crystal & space group & case & functional & work function [eV] \\
\hline
(100)-oriented Co$_{2}$Pd$_{2}$Ni$_{5}$ surface & C2/m & slab thickness = 5.1 Å & hybrid DFT (HSE06) & 4.20 \\
TiRu$_{2}$Ni$_{3}$Al$_{4}$ & - & (110) surface slab, ca. 8 Å thick & hybrid DFT (HSE06) & 4.64 \\